Simulation summary

Task: estimate the HSE result for SrMgAg5 (I-4m2) (+0.5% biaxial strain in the (001) plane).
Answer: density of states within about 0.2 eV of the Fermi level 0.355 states/eV per atom, energy relative to the unstrained cell 0.303 meV/atom and mean in-plane stress, positive in tension 0.525 GPa

Task: estimate the r²SCAN result for Hf3V2C3N2 (I4/mmm).
Answer: density of states within about 0.2 eV of the Fermi level 0.468 states/eV per atom, shear modulus (Hill average) 181.4 GPa, Young's modulus (Hill average) 441.6 GPa, elastic constant C11 536.1 GPa, elastic constant C12 172.5 GPa and elastic constant C13 116.0 GPa

Task: estimate the LDA result for Zn4N (Pm-3m).
Answer: density of states within about 0.2 eV of the Fermi level 0.347 states/eV per atom

Q: What does HSE give for CoNiMn2 (P-6m2) (remark: doubtful: the run may have ended in a false, metastable or unconverged electronic or spin state)?
A: The density of states within about 0.2 eV of the Fermi level is 0.889 states/eV per atom, the shear modulus (Hill average) is 121.1 GPa, the Young's modulus (Hill average) is 318.7 GPa and the elastic constant C44 is 107.5 GPa.

Q: What does OFR2 give for Y4PdAu2Zn (R-3m) (+2% uniaxial strain along [11-20])?
A: The density of states within about 0.2 eV of the Fermi level is 0.581 states/eV per atom.

Q: What does HSE give for molybdenum diphosphide (MoP2) (C2/m) (+2.4% uniaxial strain along [001])?
A: The density of states within about 0.2 eV of the Fermi level is 0.126 states/eV per atom, the energy relative to the unstrained cell is 8.179 meV/atom and the uniaxial stress, positive in tension is 8.208 GPa.

Task: estimate the OFR2 result for Y3C (R-3m) (at 0.5 GPa).
Answer: density of states within about 0.2 eV of the Fermi level 1.110 states/eV per atom and mean Fermi velocity 1.802 10⁵ m/s

Q: What does rev-vdW-DF2 give for CrP2Se6 (R3)?
A: The density of states within about 0.2 eV of the Fermi level is 0.481 states/eV per atom, the spin polarisation near the Fermi level is 90.55 % and the largest spin moment on one atom is 2.459 μB.